Calculated properties

crystal; symmetry; case; method; remark; result
AgAl3As2Te2; P-4m2; -; Boltzmann equation in r2SCAN; -; "relative coherence contribution to the lattice thermal conductivity at 300 K (BTE, r2SCAN) 3.00 %; anisotropy factor κ_lat(max)/κ_lat(min) at T = 300 K from the BTE with the r2SCAN meta-GGA 3.06; lowest directional κL at 300 K (r2SCAN) 1.00 W/m-K; r2SCAN Boltzmann-equation mean phonon linewidth relative to frequency at 300 K 1.90 %; average lattice thermal conductivity at 300 K from the Boltzmann transport equation with r2SCAN 2.93 W/m-K"
Cu2CoO4; C2/m; -; r2SCAN+U; -; net magnetic moment μ 0.00 μ_B/atom
InGeSe3; P-31m; -; DD-r2SCANH with spin-orbit coupling; -; calculated Eg 1.77 eV
α-Al4SiC4; -; -; at 0 K, r2SCAN+rVV10; -; "largest linear electro-optic coefficient at constant strain 1.01 pm/V; max. n³r^S 21.8 pm/V; maximum clamped electro-optic figure of merit n³r/ε (ε along the field) 1.35 pm/V"
Y2Ni12P7; P-6; -; r2SCAN+rVV10; -; "density 7.18 g/cc; formation energy with respect to competing phases -15 meV/atom; atomization energy per atom 5.23 eV/atom; DOS at EF 0.47 per eV per atom"
Fe3NiP2; Pmc21; -; r2SCAN meta-GGA; -; "density 7.29 g/cc; formation energy with respect to competing phases 57 meV/atom; atomization energy per atom 4.56 eV/atom; DOS at EF 0.39 per eV per atom"
Zn2V3O8; P63mc; -; r2SCAN+U; -; "density 4.99 g/cc; formation energy with respect to competing phases 35 meV/atom"
Bi2MgSnO6; R3; -; HSE06 hybrid DFT; -; maximum directional lattice thermal conductivity κ_lat at T = 300 K (BTE with HSE06 force constants) 3.81 W/m-K
GeNbTe6; C2/m; -; r2SCAN+rVV10; -; average volume per atom 29.2 Å³/atom
NaCu3S3; R-3m; no spin; r2SCAN meta-GGA; -; formation energy per atom -0.35 eV/atom
Sc6AsS3; P21/m; (20-1) facet; r2SCAN meta-GGA; -; vacuum work function 3.58 eV
Ho3GaTe2; C2/m; -; r2SCAN+rVV10; 4f levels left out; calculated Eg 0.00 eV
Au4In3Sn; Pmm2; (110) facet; r2SCAN+rVV10; -; specific surface energy 0.83 J m⁻²
Er2FeGe4; Amm2; -; r2SCAN+rVV10; -; average volume per atom 18.9 Å³/atom
As3Te2S; P-3m1; -; vdW-DF-cx; -; "density 5.87 g/cc; formation energy with respect to competing phases 13 meV/atom; DOS at EF 0.03 per eV per atom"
Zn2SiS4; I-4; temperature: 300; HSE06 hybrid DFT; -; c-axis lattice thermal conductivity at 300 K from the Boltzmann transport equation with HSE06 10.43 W/m-K
double perovskite La2ZnTiO6; -; (10-1) facet; r2SCAN meta-GGA; -; specific surface energy 1.21 J m⁻²
CdBe4Te5; I-4m2; -; r2SCAN with independent particles and HSE06's gap, at 589 nm; -; "birefringence Δn at 589 nm for a photon energy below the direct gap 0.062; index of refraction at λ = 589 nm (if hν is below the direct bandgap) 2.84"
ZnNiF6; R-3; -; r2SCAN meta-GGA; -; "density 4.47 g/cc; formation energy with respect to competing phases -98 meV/atom; atomization energy per atom 3.48 eV/atom"
Er5Ni3Al3Ge4; Pmmn; -; r2SCAN meta-GGA; -; "bandwidth of hyperbolic dispersion 0.00 eV; chroma √(a*² + b*²) 3; CIELAB lightness 76; CIE a* 3; b* color value (+ yellow, − blue) 2; minimum ħω_p over polarizations 1.20 eV"
ZnAlBS4; I-4; (110) facet; r2SCAN+rVV10; -; specific surface energy 0.62 J m⁻²
HgSb2; I4122; -; r2SCAN+rVV10; -; average volume per atom 31.9 Å³/atom
Mg3Ir2P2; Immm; (001) facet; r2SCAN meta-GGA; -; specific surface energy 0.68 J m⁻²
Sc2RuZn3; P63/mmc; (10-10) facet; r2SCAN meta-GGA; -; vacuum work function 3.43 eV